First-principles data

We ran B3LYP-D4/C-PCM on the second transition state in the aqueous cleavage of the Si-O bond of Si(CH3)(OH)2-OSi(OH)3 (a cluster model of a low-k organosilicate) by HF with HCl (3 further explicit waters, etchant at 1 mol/L, its parts already together, associative path; at this point: H transfer) and found that its interatomic distance r(Si-O) for the bond to the departing group is 1.839 angstrom and its imaginary frequency (absolute value) is 192 1/cm.
We ran HSE06 ΔSCF on r2SCAN geometries on a Zn atom (neighbours O at 1.90, 1.92, 1.99 and 2.08 Å; nearest metal Zn at 2.83 Å) in In-Ga-Zn oxide (amorphous, 1:3:6 metal atomic ratio) (defect-free quenched configuration #5) (remark: not checked against measurements; a learned potential made the glass) and found that its Zn 2p BE shift vs. mean Zn BE of the defect-free film is -0.05 eV.
We ran HSE06 ΔSCF on r2SCAN+rVV10 geometries on an F atom (bonded to Cl; F-Cl 1.65 Å) of intact adsorbed ClF3 on amorphous HfO$_2$ bearing 6.7 fluorine atoms per square nanometer (θ = 0.84 nm⁻²) (remark: not checked against measurements; one small patch, and a learned potential made the glass; the surface is metastable, as it has a lower form; partly dissociated, with a bond stretched by over 18%; at best metastable, as a reacted form is lower; less sure, as electrons probably drifted into a level that the hole pulls down) and found that its F 1s core-level shift relative to F bonded to Cl in gas-phase ClF$_3$ (heavy-atom neighbor at 1.71 Å) is -0.59 eV.
When the reaction S-H* + TiCl4 → S-TiCl3* + HCl (first ligand exchange) on 2×1-reconstructed Ge(100) with SH and H sharing each dimer and no alternation of the SH side along the row (surface cell area 1.28 nm²) is calculated with HSE06-D3(BJ)//r2SCAN+rVV10 (remark: not checked against measurements), the E$_{ads}$ of the unreacted molecule (negative = bound) is -0.67 eV, the energy of reaction between isolated reactants and isolated products is 0.07 eV, the reaction energy ΔE, separated reactants → separated products, at the most favorable site found is -0.07 eV, the reaction energy excluding product desorption (separated reactants to adsorbed products) is 0.06 eV and the energy cost of desorbing the gaseous product from the surface is 0.00 eV.
When a surface F atom (bonded to Al, and to B of the adsorbate; level with the adsorbate-free surface's top heavy atom) beside intact adsorbed BCl3 on AlN(0001) surface with three F atoms per four surface Al atoms (θ = 1.00 nm⁻²) is calculated with HSE06 ΔSCF on r2SCAN+rVV10 geometries (remark: its lab check passed, but had no case like this; the slab has an unscreened polarization field; the slab's own field lowers the top's lines by roughly 0.55 eV against the substrate's; a bond of the surface opens), the F 1s BE (vs. E$_{vac}$ of the adsorbate-free surface, one-point calibration to experiment) is 694.13 eV.
When the reaction Si-O + CH3OH → Si-OCH3 + H-O of one molecule with one Si-O bond in amorphous SiOCN network in which 11% of the atoms are hydrogen (simulation cell Si$_{40}$O$_{40}$N$_{18}$C$_{10}$H$_{14}$) (single typical site: bond length 1.6 Å, Si under attack with 3 O and 1 C neighbors, departing O with 2 Si neighbors and a bond angle of 120°) is calculated with r2SCAN on r2SCAN+rVV10 geometries (remark: barely checked against measurements; the glass is a bond-switching model; probably about 0.2 eV too low, to judge by coupled cluster on molecules; the attacked bond doesn't fully break; a higher saddle may lie on the way), the saddle-point energy (isolated molecule + pristine glass taken as zero) is 2.59 eV and the E$_{TS}$ − E(lowest state of the molecule beside the bond) is 3.04 eV.
We ran r2SCAN+rVV10 on a gain peak (mostly the C-H stretch of CH3 bonded to N) in the infrared difference spectrum (after less before, reacting groups only, field normal to the surface, 20 cm-1 line width) of the step N-Hf(NH2)(NEtMe)2* + NH3 → N-Hf(NH2)2(NEtMe)* + HNEtMe (earlier: Hf(NEtMe)4 binds at N-H and loses NEtMe as HNEtMe, then NH3 replaces the grafted group's NEtMe with NH2, releasing HNEtMe) on β-Si$_3$N$_4$(0001) surface terminated with 6.0 NH$_2$ and 6.0 NH per nm² (1.5 nm² supercell) (remark: not checked against measurements; the product may have lower forms) and found that its IR intensity gain per cell, expressed as a single line of equal peak height is 40 km/mol.
We ran r2SCAN+rVV10 on a free-standing (111) film of 5 cation layers cut from cubic (Fm-3m) ZrO2 (with 1 HF taken up on each face per 45 Å² cell) (remark: not checked against measurements; the film left that phase as it relaxed, and what it became depends on the search) and found that its half the slab's total excess 2D stress along the 7.18 Å lattice vector (tensile positive) is 2.25 N/m, its excess stress per surface transverse to the 7.18 Å cell edge (positive values tensile) is 2.71 N/m and its magnitude of the excess shear stress per face along the 7.18 Å cell edge is 0.40 N/m.
When the reaction Si* + CH3SH(g) → Si(SCH3)* + H* (on O) at a top Si atom (originally bonded to 4 O) on amorphous SiO$_2$ with 1.4 free OH per nm² (surface unit cell of 1.45 nm²) is calculated with rev-vdW-DF2//r2SCAN+rVV10 (remark: not checked against measurements; a state may be metastable; another Si also takes a fifth neighbour, which the equation doesn't show; one patch of a glass that a learned potential made; the site is in a strained three-membered ring; the surface is metastable, as it has a lower form), the ΔE$_{uptake}$ of the ligand is -1.12 eV.
When an added B atom (bonded to 2 O at 1.35 Å and 1 N at 1.44 Å; 1.2 Å outside the electrode's outer plane) at interstitial B (1.2 Å outside the electrode's outer plane) in a stack of monoclinic ZrO2(010) between TiN(001) electrodes with 5.5 more O per nm² is calculated with LAK ΔSCF on r2SCAN geometries (remark: atoms' shifts narrowly missed their lab check; one small model of the interface; includes a wider rearrangement of the stack; the oxide's binding energies are probably too high), the B 1s XPS peak position in binding energy (E$_F$ = 0, calibrated to one measured peak) is 191.47 eV.
When a Zn atom (neighbours O at 1.89, 2.09 and 2.11 Å; H at 1.67 Å; nearest metal Ga at 2.70 Å; 1.67 Å from the defect) at an O vacancy holding one H (charge -1; as H on metal; the missing O was bonded to 2 Ga and 1 Zn; nearest metals Ga at 1.4 Å, Ga at 1.8 Å, Zn at 2.8 Å, Ga at 3.2 Å and Ga at 3.3 Å) in amorphous oxide of Ga and Zn in the atomic ratio 5:1 is calculated with LAK on r2SCAN geometries (remark: such values missed their lab check; a learned potential made the glass; metals trap two of the electrons), the ⁶⁷Zn NMR quadrupolar coupling parameter C_Q is -26.8 MHz and the quadrupolar asymmetry is 0.24.
When an O atom (bonded to 1 In, 1 Ga and 1 Zn; 3.09 Å from the defect) at an O vacancy holding one H (charge +1; as H on metal; the missing O was bonded to 2 Ga and 1 Zn; nearest metals Zn at 1.6 Å, Ga at 1.7 Å, Ga at 3.1 Å, Ga at 3.1 Å and Ga at 3.3 Å) in In-Ga-Zn oxide (amorphous, 1:4:1 metal atomic ratio) is calculated with HSE06 on r2SCAN geometries (remark: such values missed their lab check; a learned potential made the glass), the nuclear quadrupole coupling constant C_Q of ¹⁷O is 4.99 MHz.
When one P atom captured by the Hf monovacancy in HfN (Fm$\bar{3}$m, cubic) (phosphorus with 1 N in its first coordination shell) is calculated with r2SCAN (remark: rough, from a coarse k-mesh), the defect relaxation volume is 7.5 Å³.
We ran HSE06 on r2SCAN geometries on an O atom (bonded to 1 In and 3 Zn at 1.95 to 2.12 Å) in a-InGaZnO$_4$ cooled at a rate of 3 × 10¹² K/s (defect-free quenched configuration #6) (remark: such values missed their lab check; a learned potential made the glass) and found that its nuclear quadrupole coupling constant C_Q of ¹⁷O is 1.83 MHz.
We ran transition-state theory on RPBE//r2SCAN+rVV10 on the etch step *Ge + *OH + HCl(g) → *Ge-Cl + H2O(g) (HCl turning OH into H2O; once the site has reacted with 1 HCl) on clean (110) face of GeO$_2$ in the tetragonal rutile structure (1.07 nm² supercell) (remark: not checked against measurements; sensitive to the slab's thickness; the products lie above the transition state) and found that its log10 of the forward rate per vacant site (s⁻¹) from the gas at a reactant partial pressure of 1 Torr and 600 °C is 0.6.
When CH$_3$CH$_2$I(a) → CH$_2$CH$_2$I(a) + H(a) on the Ru(0001) surface with a preadsorbed oxygen density of 9.8 atoms/nm² (1.02 nm² surface supercell) is calculated with rev-vdW-DF2 (remark: this method missed its lab check on clean surfaces' barriers; the barrier may be too high, as the path starts above the reactants' lowest state; any barrier to entering the layer is left out), the transition-state level on the energy profile, with the gas-phase reactant as zero is 0.00 eV.
We ran PBEsol on the tungsten adatom on the silicon-terminated (112) face of WSi$_2$ in the C11b structure (surface reconstructed within the as-cleaved cell, lowest-energy structure found) (remark: the same calculation in r2SCAN missed its lab check on pure metals' adatoms; its lowest form is W on Si's site plus Si adatom; a lower path may exist; may depend on the cell's size; this form of the face wouldn't be stable in equilibrium) and found that its migration energy E$_m$ for motion along [11$\bar{1}$] is 1.56 eV, its transition state energy E$_{TS}$ along [11$\bar{1}$] with the unreconstructed defect as the energy zero is 1.43 eV, its energy barrier to migration at right angles to [11$\bar{1}$] is 1.32 eV and its E‡ for migration at right angles to [11$\bar{1}$], relative to the unreconstructed defect configuration is 1.19 eV.
We ran r2SCAN on O-site C with added H close to the a-SiO$_2$/a-InGaZnO$_4$ interface (2.2 Å from interface 2 on the amorphous InGaZnO$_4$ side) (remark: one site in one model; a metastable level in HSE06; the glass itself may hold the carrier; includes a wider rearrangement of the stack; the same calculation in HSE06 missed its lab check) and found that its (+2/+1) charge transition level above the VBM of amorphous InGaZnO$_4$ is 1.29 eV.
When Si–C bond cleavage by aqueous NH$_2$O⁻ in the low-k organosilicate cluster model Si(OH)F$_2$-CH$_3$ (with 3 extra explicit water molecules and 1 M etchant, via an associative route) is calculated with r2SCAN-D4/SMD//B3LYP-D4 (remark: this method missed its lab check; the change with temperature is unreliable), the log10 of the Eyring rate constant per bond (s⁻¹) at 80 °C and 1 M etchant is -3.3.
When a Ga atom (bonded to 4 O at 1.82 to 1.93 Å) in amorphous In-Ga oxide (In:Ga = 1:5) (defect-free, quenched sample 7) is calculated with r2SCAN (remark: such values missed their lab check; a learned potential made the glass; the sign means little, as η is near 1), the C_Q (e²qQ/h) of ⁷¹Ga is 21.9 MHz and the quadrupolar asymmetry is 0.90.
We ran PBEsol on the band of the symmetric C-H stretch of CH2 bonded to two C (one mode per cell) at the reacting site after the step Si-H* + Ru(EtCp)(dmpd) → Si-Ru(EtCp)* + Hdmpd (dmpd = 2,4-dimethylpentadienyl) on H-saturated Si(100)-2×1 (two H per dimer, one on each Si) (1.2 nm² supercell) (remark: the product may have lower forms) and found that its d$_{avg}$ of the bonds involved in the stretching mode is 1.110 angstrom.
We ran r2SCAN on r2SCAN+rVV10 geometries on a surface Ga atom (bonded to 3 O, and to Cl of the adsorbate; 0.1 Å below the adsorbate-free surface's top heavy atom) beside reacted Cl2 (split into Cl (on O) and Cl (on Ga)) on clean β-Ga$_2$O$_3$(010) slab (θ = 0.73 nm⁻²) (remark: the surface is metastable, as it has a lower form; other products may be lower) and found that its atoms-in-molecules (AIM) charge on Ga in the ground state is 1.82 e and its q$_{Bader}$(Ga) with the core hole (hole charge included) is 2.18 e.
When gaseous NbPhCl4 (name: tetrachloro(phenyl)niobium) is calculated with G0W0@ωB97X-D3(BJ)//ωB97X-D3(BJ) (remark: not checked against measurements), the ionisation energy of occupied level 7, counted from the highest, degenerate levels grouped is 12.3 eV, the ionisation energy of occupied level 8, counted from the highest, degenerate levels grouped is 12.7 eV, the ionisation energy of occupied level 9, counted from the highest, degenerate levels grouped is 12.9 eV, the ionisation energy of occupied level 10, counted from the highest, degenerate levels grouped is 13.5 eV, the ionisation energy of occupied level 11, counted from the highest, degenerate levels grouped is 13.5 eV and the ionisation energy of occupied level 12, counted from the highest, degenerate levels grouped is 13.5 eV.
When a surface Ir atom (bonded to 9 Ir, and to Cl of the adsorbate; level with the adsorbate-free surface's top heavy atom; one of 5 alike) beside the adsorbed product of the step WCl5 → WCl4* + Cl* on adsorbate-free Ir(111) (θ = 0.98 nm⁻²) is calculated with PBEsol ΔSCF on r2SCAN+rVV10 geometries (remark: its lab check passed, but had no case like this; the product may have lower forms), the Ir 4f7/2 core-level binding energy (CLBE, Fermi-level reference, aligned to one measured peak) is 60.54 eV and the iridium 4f7/2 core-electron binding energy shift (ΔCEBE) from the same level in the substrate is -0.27 eV.